Simulation summary

When MoPt₂Se₈V (space group P2) is calculated with r2SCAN+rVV10 (remark: doubtful), the density of electronic states g(E) within roughly 0.4 eV on either side of the Fermi level is 0.306 states/eV per atom, the spin polarization around the Fermi energy is -27.46 % and the maximum spin magnetic moment on a single atom is 1.574 Bohr magnetons.
When ordered CdS₀.₈₇₅Se₀.₁₂₅ (space group Pmm2) is calculated with vdW-DF3-opt2, the calculated width of the largest electronic gap close to EF is 0.741 eV and the calculated E_LUMO − E_HOMO is 0.741 eV.
When the (010) surface of Ba3Ag2Sn2 (space group C2/m) (12.4 Å film) is calculated with HSE12, the calculated energy band gap is 0.00 eV.
When Nb2Mo2S7Se (space group Pm) is calculated with r2SCAN+D3(BJ), the density of electronic states g(E) within roughly 0.4 eV on either side of the Fermi level is 0.488 states/eV per atom.
We ran HSE06 on the (001) surface plane of Ge₂LaPd (space group Cmcm) (4.4 Å film) and found that its WF is 4.06 eV.
We ran HSE06 on AlHfInTi (space group I4/mmm) and found that its longitudinal sound speed in the polycrystalline material is 5.032 km/s, its polycrystalline shear wave velocity is 2.964 km/s and its Debye temperature from elastic constants is 367.5 K.
We ran r2SCAN on substitutional S on the O site in BiCu₃O₄ (space group Pm3̄n) (1 in 16) and found that its unit-cell parameter a is 5.762 Å, its doped-site bond distance d_avg, averaged over the 3 nearest neighbours is 2.194 Å and its relative variation of the volume per atom is 3.584 %.
When Pd₄Pt₅Ru (space group P4/mmm) is calculated with PET-OMAD-S (machine-learned potential), the C44 is 83.43 GPa, the Poisson's ratio (Hill) is 0.360, the longitudinal sound speed in the polycrystalline material is 4.494 km/s, the polycrystalline shear wave velocity is 2.104 km/s and the Debye temperature from elastic constants is 288.6 K.
When a (10-10) film of CuSe2 (about 10 Å thick, with Te for the outermost Se) is calculated with PBEsol, the avg. NN distance rNN is 2.464 Å, the thickness between the outermost atoms is 9.355 Å and the substituent–host nearest-neighbor distance in the film is 2.581 Å.
We ran HSE06 on substitutional Fe on the Si site in Nb₅Si₃ (space group P6₃/mcm) (1 in 12) and found that its substitution energy is 3.41 eV.
When Cs₂CuNbS₄ (space group Fddd) is calculated with PBEsol, the hole effective mass mh* harmonically averaged over directions is 1.879 m0.
When the (100) surface plane of AcOPZn (space group P4/nmm) (10.2 Å film) is calculated with HISS, the calculated smallest valence-to-conduction band gap at the same k-point is 2.084 eV.
When a neutral S vacancy in Hf₂SSe₇Zr₂ (space group P3m1) (48-atom cell) is calculated with r2SCANh (remark: doubtful: the moment doesn't fit the electron count, so bands are partly filled on this k-mesh), the calculated E_LUMO − E_HOMO is 0.000 eV, the net spin magnetisation per cell is 1.5 Bohr magnetons and the maximum spin magnetic moment on a single atom is 0.169 Bohr magnetons.
When Co substituting for Ir (next to 12 Ir) in MoIr7 (space group Fm-3m) (1 in 28) is calculated with r2SCAN (remark: doubtful), the net spin magnetisation per cell is 0.974 Bohr magnetons and the maximum spin magnetic moment on a single atom is 1.891 Bohr magnetons.
We ran PBEsol on the (100) surface plane of AuCu₂Mg (space group I4/mmm) (5.8 Å film) (remark: doubtful: the k-mesh, or the interpolation on it, may be too coarse) and found that its WF is 4.28 eV.
We ran GW (G0W0 from r2SCAN) on neutral interstitial Ar in Ca₅HP₃ (space group P6₃/mcm) (36-atom cell) and found that its calculated width of the largest electronic gap close to EF is 1.981 eV and its calculated E_LUMO − E_HOMO is 1.981 eV.
We ran HSE06 on the (101) surface plane of AuIn₄Ni (space group P4/mmm) (11.0 Å film) and found that its density of electronic states g(E) within roughly 0.2 eV on either side of the Fermi level is 0.450 states/eV per atom.
When Br₅Cs₂In (space group I4mm) is calculated with SG4, the bulk modulus K is 8 GPa.
When Al6PAs5 (space group Cm) is calculated with PBEsol, the heat of formation is -0.45 eV atom⁻¹.
We ran WC on the (100) surface plane of Ag₂BaIn₂ (space group P4/nmm) (4.8 Å film) and found that its density of electronic states g(E) within roughly 0.2 eV on either side of the Fermi level is 0.645 states/eV per atom.
We ran HSE06+D3(BJ) on substitutional Te on the Se site (next to 2 Sn and 1 Ti) in Se₄SnTi (space group P2/c) (6.25% Te) and found that its calculated width of the largest electronic gap close to EF is 0.246 eV and its calculated E_LUMO − E_HOMO is 0.246 eV.
When a neutral H vacancy in HInS (space group P1̄) (24-atom cell, from the pure elements) is calculated with HSE06+D3(BJ) (remark: doubtful: it includes the strain energy of another functional's geometry), the defect formation enthalpy ΔHf is 2.27 eV.
When substitutional Co on the Cu site in Cu₂OSc₆ (space group P2₁/c) (1 in 8) is calculated with r2SCAN, the unit-cell parameter a is 6.021 Å, the lattice parameter b is 6.213 Å, the c-axis lattice parameter is 10.54 Å, the doped-site bond distance d_avg, averaged over the 6 nearest neighbours is 2.600 Å and the relative variation of the volume per atom is -0.414 %.
When the (101̄1) surface plane of CY₂ electride (space group R3̄m) (6.1 Å film) is calculated with PBEsol, the density of electronic states g(E) within roughly 0.2 eV on either side of the Fermi level is 1.340 states/eV per atom.